Calculated properties

bare Ir(111), N atom (in a molecule with no bond to the surface; bonded to 2 C and Si) of intact adsorbed SiH3(NiPr2), coverage 0.98 per nm² / RPBE ΔSCF on r2SCAN+rVV10 geometries (remark: its lab check passed, but had no case like this; at best metastable, as a reacted form is lower) / EB(N 1s) (EF = 0, calibrated to one experimental line): 397.45 eV
gas-phase conversion of SnCl4 to Sn(PH2)Cl3 via protonolysis by PH3 with release of HCl / PW6B95-D3(BJ)//ωB97X-D3(BJ) (remark: the same calculation in ωB97M-V missed its lab check on activation energies) / Δ‡H at 298 K (singlet PES, referenced to separated reactants): 109.8 kJ mol⁻¹
In-Ga-Zn oxide (amorphous, 3:1:1 metal atomic ratio), In atom (neighbours O at 2.10, 2.11, 2.12, 2.22 and 2.26 Å; nearest metal Zn at 3.04 Å), sample 7, generated by quenching, no defect introduced / LAK ΔSCF on r2SCAN geometries (remark: not checked against measurements; a learned potential made the glass) / In 3d XPS binding energy shift vs. the mean over In atoms in the defect-free film: 0.38 eV
gaseous Pd(acac)2, name: bis(acetylacetonato)palladium / G0W0@ωB97X-D3(BJ)//ωB97X-D3(BJ) (remark: not checked against measurements) / binding energy of occupied level 25, counted from the highest, with levels of like energy grouped: 17.1 eV / binding energy of occupied level 26, counted from the highest, with levels of like energy grouped: 18.1 eV / binding energy of occupied level 27, counted from the highest, with levels of like energy grouped: 19.2 eV / binding energy of occupied level 28, counted from the highest, with levels of like energy grouped: 22.5 eV / binding energy of occupied level 29, counted from the highest, with levels of like energy grouped: 23.9 eV / binding energy of occupied level 30, counted from the highest, with levels of like energy grouped: 24.6 eV
SiF3CH3* → CH3* + SiF3* on the Ni/Si-terminated NiSi(010) surface (b < a < c) / rev-vdW-DF2 (remark: this method missed its lab check; only an estimate, as no saddle converged) / activation barrier relative to the adsorbed reactant: 0.95 eV / transition-state energy referenced to the vapor-phase reactant: 0.68 eV
ordinary As-As bond with 2 additional hydrogen atoms close to the interface between an Al2O3 overlayer and As-terminated GaAs(001), 1.0 Å deep in GaAs, interface 1, top As-terminated GaAs(001)/Al2O3 interface / HISS (remark: one site in one model; shallow levels aren't counted) / lowest-energy charge state over the entire GaAs bandgap: 0.00 e
the gas-phase oxidative addition TaHCp2 + SiH4 → TaH2(SiH3)Cp2 / ωB97X-D3(BJ) / net charge on the Ta atom in reactant 1 by Hirshfeld partitioning: 0.24 e / R_Si–H (reacting bond in reactant 2): 1.48 Å / Mayer bond order (MBO) of the reactive Si–H bond in the second reactant: 0.96 / Hirshfeld atomic charge q(Si) in the second reactant: 0.29 e
a-In2O3, In atom (bonded to 7 O; 3.68 Å from the defect) at interstitial H (charge -1; as a hydroxyl; nearest metals In at 2.6 Å, In at 2.7 Å, In at 2.7 Å, In at 2.7 Å and In at 2.9 Å) / HSE06 on r2SCAN geometries (remark: such values missed their lab check, which had only other elements; a learned potential made the glass; it may ionize in a larger cell; metals trap two of the electrons, and in HSE06 such forms are almost never as stable as charge +1) / ¹¹⁵In NMR quadrupolar coupling parameter C_Q: 154 MHz
Ge(001) 2×1 surface without co-adsorbates, reaction SnH2* → Sn* + H2(g) (elimination from an adsorbed fragment; the group's H leaves with one of its own H atoms) bridging the two atoms of one dimer (Ge and Ge), surface supercell of 2.56 nm² / r2SCAN+rVV10 (remark: not checked against measurements; the surface rearranged as it relaxed) / reaction barrier referenced to the starting point of the path: 0.82 eV / energy barrier of the reverse surface reaction, from adsorbed products: 0.81 eV
(001) silicon with HfO2 over an interlayer of SiO2, O atom (bonded to 4 Hf at 2.06 to 2.56 Å; 1.1 Å from the defect's centre; 1.9 Å into the amorphous HfO2 from the SiO2/HfO2 interface nearest the channel's upper face) at an O vacancy (charge +2; 1.6 Å into the amorphous HfO2 from the SiO2/HfO2 interface nearest the channel's upper face) in a stack / hybrid DFT (HSE06) (remark: one small model of the interface; includes a wider rearrangement of the stack; atoms move off their sites; the defect has rebonded away from its first site) / ground-state IAO charge of O: -0.81 e
gaseous GeHMeCl, name: chlorohydrido(methyl)germanium / binary-encounter-Bethe (BEB) theory on G0W0 levels//ωB97X-D3(BJ) (remark: not checked against measurements) / σ_ion (total, electron impact, 10 eV): 0.177 Å² / σ_ion (total, electron impact, 12 eV): 0.554 Å² / σ_ion (total, electron impact, 15 eV): 1.98 Å² / σ_ion (total, electron impact, 20 eV): 4.70 Å² / σ_ion (total, electron impact, 30 eV): 8.22 Å² / σ_ion (total, electron impact, 50 eV): 10.6 Å²
bare ZrO2(001) (monoclinic, rearranged, 8.4 O replaced per nm², 2 F added per O removed), cell area 1.07 nm² / r2SCAN+rVV10 (remark: a rebuilt layer, which a real surface needn't reach) / valence band edge of the top half of the slab, referenced to the vacuum level: -9.61 eV / conduction band minimum of the slab's upper half relative to vacuum: -4.92 eV
the reaction N2H4* → 2 NH2* on Mo(321) precovered with 1.2 PhEt per nm², 1.67 nm² cell, PhEt: ethylbenzene / harmonic transition-state theory on RPBE//rev-vdW-DF2 (remark: any barrier to entering the layer is left out) / log10(reaction probability per collision from the gas) at 300 °C, site blocking by the layer ignored: 0.0
TS of the protolysis WOCl3I(g) + HI(g) → WOCl2I2(g) + HCl(g), singlet-state reaction / ωB97X-D3(BJ) / length of the forming H–Cl bond: 1.86 Å / Mayer bond order of the forming H-Cl bond: 0.20
W in Pm-3n, Ti migration by the vacancy mechanism, on W's site, paired with a vacancy of W / DFT (r2SCAN) / Bader charge on Ti in the most stable configuration: 1.36 e / m_Ti, lowest-energy state: 0 Bohr magnetons / ground-state relaxation volume: -6.0 Å³ / shortest Ti–W interatomic distance in the most stable configuration: 2.68 Å
V_N–H pair near the Si3N4/GaN heterointerface on the polar faces, distance from interface 1 1.4 Å, within GaN, (0001) Ga-face in contact with Si3N4 / DFT (r2SCAN) (remark: one site in one model; one charge is only metastable; the passivant doesn't stay bonded at the defect; the defect moves or rebonds away from this site; its depth differs with its charge; the same calculation in HSE06 missed its lab check) / thermodynamic charge transition level ε(0/-1) referenced to the GaN valence band maximum: 2.69 eV / thermodynamic charge transition level ε(-1/-2) referenced to the GaN valence band maximum: 2.90 eV
GaP, N-Si pair (N_P–Si_Ga), charge 0, C3v symmetry, local vibrational mode: the 2nd highest of 2, shared by the defect's N and Si, 2-fold degenerate / DFT (r2SCAN) / proportion of the vibrational mode's kinetic energy localised on the silicon of the defect: 0.45 / proportion of the vibrational mode's kinetic energy localised on the nitrogen of the defect: 0.24 / fraction of the mode's kinetic energy on a P atom 2.33 Å from the defect's Si atom (largest fraction among 3 such atoms): 0.08 / squared amplitude of the normalized mass-weighted eigenvector on a P atom 2.33 Å from the defect Si, 2nd largest of 3 such values: 0.07 / fraction of the mode's kinetic energy on a P atom 2.33 Å from the defect's Si atom (3rd largest fraction among 3 such atoms): 0.07
N vacancy near the pseudomorphic Al0.5Ga0.5N/GaN(0001) interface, 6.1 Å deep in Al0.5Ga0.5N, from interface 1 (Ga-polar (0001) GaN against Al0.5Ga0.5N), coordinated by 2 Al and 2 Ga / hybrid DFT (HSE06) (remark: one site in one model; this method missed its lab check) / thermodynamic charge transition level ε(+3/+1) referenced to the GaN valence band maximum: 0.55 eV / (+3/+1) charge transition level below the CBM of GaN: 2.66 eV / thermodynamic charge transition level ε(+3/+1) referenced to the Al0.5Ga0.5N valence band maximum: 0.78 eV / (+3/+1) charge transition level below the CBM of Al0.5Ga0.5N: 3.36 eV
H2PO4⁻-mediated Si–N bond scission in the SiCN model cluster Si(CH3)(NH2)2-NHSiH3 in water, associative pathway, 3 additional explicit waters, etchant concentration 1 mol/L / ωB97M-V/C-PCM//B3LYP-D4 (remark: this method missed its lab check; probably overstates the barrier, as another protonated group would leave first; ωB97M-V's Si-N barriers are far below those from measured etch rates) / effective activation Gibbs energy at 25 °C (maximum rise above the lowest preceding minimum, reactants and off-path minima included): 41.2 kJ mol⁻¹ / common logarithm of the transition-state theory (TST) rate per bond per second in 1 molar etchant at 25 °C: 5.6
otherwise adsorbate-free InAs(110) surface, reaction In(CH3)2* → InCH3* + CH3* (decomposition of an adsorbed fragment; the group's CH3 moves to a surface In atom that is three or more bonds from its site, and its In atom bonds to a surface In atom that is bonded to its site) at two bonded surface atoms (In-CH3 and As-In(CH3)2), surface supercell of 1.57 nm² / transition-state theory on RPBE//r2SCAN+rVV10 (remark: r2SCAN+rVV10 missed its lab check on barriers) / decadic logarithm of the kinetic constant for passing over the barrier, k in s⁻¹, at 400 °C: 7.3 / decadic logarithm of the kinetic constant for passing over the barrier, k in s⁻¹, at 550 °C: 8.2 / decadic logarithm of the kinetic constant for passing over the barrier, k in s⁻¹, at 700 °C: 8.8
o-ZrO2 (Pca2₁, polar) with 1.56% of O sites vacant and uncompensated, biaxially strained (+2%) (001) film, Zr32O63 cell, single-domain polarization reversal passing through the tetragonal phase / HSE06 on r2SCAN+rVV10 geometries (remark: not checked against measurements) / ΔEsw (switching barrier): 40.5 meV per formula unit
aqueous-phase Ge-O bond scission by HF in the SiGe oxide model cluster Ge(OH)3-OSiH3, associative pathway, 4 additional explicit waters, etchant concentration 1 mol/L / r2SCAN-D4/SMD//B3LYP-D4 (remark: this method missed its lab check) / free energy of the product complex with respect to the isolated reactants at 25 °C: 15.5 kJ mol⁻¹
gaseous RhMe(CO)2, name: dicarbonyl(methyl)rhodium / G0W0@ωB97X-D3(BJ)//ωB97X-D3(BJ) (remark: not checked against measurements) / binding energy of occupied level 7, counted from the highest, with levels of like energy grouped: 13.8 eV / binding energy of occupied level 8, counted from the highest, with levels of like energy grouped: 15.9 eV / binding energy of occupied level 9, counted from the highest, with levels of like energy grouped: 16.3 eV / binding energy of occupied level 10, counted from the highest, with levels of like energy grouped: 19.1 eV / binding energy of occupied level 11, counted from the highest, with levels of like energy grouped: 21.6 eV / binding energy of occupied level 12, counted from the highest, with levels of like energy grouped: 35.0 eV
c-BN, Be-vacancy pair (Be_B–Vac_N), charge state +1, total spin 1/2, approximate point group C3v / hybrid DFT (HSE06) / total spin-up minus spin-down population of the B atoms: 0.69 electrons / total spin-up minus spin-down population of the Be atoms: 0.12 electrons / total spin-up minus spin-down population of the N atoms: 0.19 electrons
interstitial O near the interface of SiO2 on Si0.75Ge0.25(001) strained to Si, 1.7 Å into Si0.75Ge0.25 from interface 1, Si coordination 3 (charge +2) and 2 (charge 0) / TASK (remark: one site in one model; its rebonding leaves an atom further out short of a bond; the same calculation in HSE06 missed its lab check) / Hubbard U of the defect level, U_eff, with q = +1 as the middle charge state: -1.54 eV
lone cobalt atom on ruthenium (0001) carrying 25% of a monolayer of nitrogen / r2SCAN+rVV10 (remark: not checked against measurements; the slab's magnetism may be an artefact; the added element's arrangement is assumed) / hopping diffusion barrier E_hop along the lowest-barrier direction: 0.376 eV
In-Ga-Zn oxide (amorphous, 1:2:1 metal atomic ratio), O atom (bonded to 1 In, 2 Ga and 1 Zn; 3.41 Å from the defect) at an O vacancy (charge 0; the missing O was bonded to 1 In and 2 Ga; nearest metals Ga at 1.6 Å, In at 1.9 Å, Ga at 2.4 Å, Zn at 2.8 Å and In at 3.6 Å) / HSE06 on r2SCAN geometries (remark: such values missed their lab check; a learned potential made the glass) / ¹⁷O quadrupole coupling C_Q (eQV_zz/h): -2.85 MHz
beta-Si3N4, Hf-O pair (Hf_Si–O_i), total magnetization (μB): 1 for q = -1, 0 for q = -2, metastable minimum for q = -1 / DFT (r2SCAN) (remark: one charge is never the lowest (negative U); this method missed its lab check) / double acceptor level (2-/-) above Ev: 1.31 eV / double acceptor level (2-/-) below Ec: 3.68 eV
β-Ga2O3 (space group C2/m) doped with 3.2×10²¹ cm⁻³ Se (5.56% substitution on the O sublattice), neutral dopant superlattice, 3 Ga nearest neighbors, 1 of them tetrahedrally coordinated, lattice fixed at the undoped r2SCAN value, without SOC / HSE06 on r2SCAN geometries (remark: not checked against measurements) / number of delocalized host-band carriers per dopant atom: 0.00 / calculated forbidden energy gap of the dopant-free host: 4.151 eV / calculated gap between occupied and unoccupied bands of the doped supercell at the sampled k-points: 2.838 eV
fourth intermediate in the aqueous cleavage of the Si-N bond of Si(OSiH3)(NH2)2-NHSiH3 (a cluster model of silicon oxynitride) by H3PO4 with H3O⁺, 3 further explicit waters, etchant at 1 mol/L, its parts already together, associative path; at this point: adduct / ωB97M-V/SMD//B3LYP-D4 / Wiberg index of the scissile Si–N bond to the leaving group: 0.70 / IAO-derived charge of the silicon center: 1.80 e / partial charge on the leaving nitrogen from intrinsic atomic orbital analysis: -1.16 e
aqueous cleavage of the Si-Ge bond of SiH-Ge at a corner of a ten-atom cage cut from silicon and capped with H, as on a (111) face, with Si elsewhere (a cluster model of SiGe) by HF2⁻, associative pathway, 3 additional explicit waters, etchant concentration 1 mol/L / LC-ωPBE-D3(BJ)/SMD//B3LYP-D4 (remark: this method missed its lab check; the change with temperature is unreliable; rough, as its top isn't a saddle; ωB97M-V's barriers for Ge and SiGe are far above those from measured etch rates) / common logarithm of the transition-state theory (TST) rate per bond per second in 1 molar etchant at 80 °C: -6.1
CH2CCC* dissociation into CH2C* and C2* on the Co/Si-terminated CoSi2(110) surface / r2SCAN+rVV10//rev-vdW-DF2 (remark: not checked against measurements) / ΔE of reaction with adsorbates at infinite separation: 0.79 eV